First-principles data

According to DFT-r2SCAN, BaCs2F4 (space group I-42d, No. 122) has a static k value of 13.6.